Within r2SCAN-D4//ωB97X-D3(BJ), the gas-phase DEA pathway of Fe(CO)3(OH2) with Fe(CO)3⁻ as the ionic fragment and H2O as the neutral fragment (remark: not checked against measurements; a ground state's spin is unsure) is found to have a thermochemical onset at 0 K of -1.05 eV.

NH2⁻ formation via the gas-phase ion-pair process Sn(NH2) + e → NH2⁻ + Sn⁺ + e was studied in PBE0-D3(BJ)//ωB97X-D3(BJ) (remark: not checked against measurements), where its thermochemical onset at 0 K equals 9.59 eV.